Computed values

formula  symmetry  case  observed  theory  remark  result
BSiPN$_{4}$  No. 146  v$_\text{N}^{0}$ (3-fold site), 56-atom supercell  -  HLE17  -  calculated energy gap between occupied and unoccupied states 1.569 eV
TiW$_{7}$  No. 123  vanadium substitutional on Ti, substitution level 1/4  -  DFT-r2SCAN  -  D(E) averaged from about 0.4 eV below to about 0.4 eV above E$_{F}$ 0.396 states/eV per atom
KLi₂LuSb₂  P3̄m1  (112̄0) surface, film thickness 11.5 Å  -  HSEsol  -  calculated minimum vertical band gap 1.596 eV
SiGe  No. 44  -  Si0.5Ge0.5 (alloy, amorphous): optical gap = 1.45 eV (film, hydrogenated a-Si,Ge:H, about 50 at.% Ge, glow discharge, Tauc plot)  DFT (LDA)  -  calculated largest spacing between adjacent energy levels near the Fermi level 0.428 eV; calculated energy gap between occupied and unoccupied states 0.428 eV
Sc2BiO  P4/nmm  -  -  SevenNet-l3i5 (machine-learned potential)  -  formation energy from the elements -1.81 eV per atom
Pd$_{2}$NiIn$_{3}$  No. 123  -  -  DFT (LDA)  -  calculated E$_{gap}$ 0.00 eV
MnGaSn  -  (001) film, about 12 Å thick, with In for the outermost Sn  -  DFT-r2SCAN  -  magnetization M 1.07 Bohr magnetons per atom
SrRuOsO$_{6}$  No. 149  N$_\text{O}$, 5.56% N substitution  -  DFT-r2SCAN  doubtful  total magnetic moment per cell 1 Bohr magnetons; maximum spin magnetic moment on a single atom 1.450 Bohr magnetons
V4C2PS  P-6m2  -  -  DFT-r2SCAN  without LO-TO splitting  top zone-centre optical mode 642 1/cm
La$_{2}$Ni$_{2}$GeSi  No. 187  (11$\bar{2}$0)-oriented surface, thickness t = 8.1 Å  -  HISS  -  WF 3.65 eV
CoPt$_{5}$  No. 123  -  -  DFT-PBEsol  -  D(E) averaged from about 0.2 eV below to about 0.2 eV above E$_{F}$ 1.381 states/eV per atom; spin polarization ratio near the Fermi energy -7.92 %; modulus of rigidity (Hill average) 86.12 GPa; isotropic Young's modulus in the Voigt–Reuss–Hill (VRH) scheme 233.9 GPa; single-crystal elastic constant C11 467.9 GPa; single-crystal elastic constant C12 157.0 GPa
Ca$_{2}$Pd$_{4}$Ge$_{3}$Si  No. 21  Zr$_\text{Ca}$, substitution level 1/6  -  DFT-PBEsol  -  D(E) averaged from about 0.4 eV below to about 0.4 eV above E$_{F}$ 0.471 states/eV per atom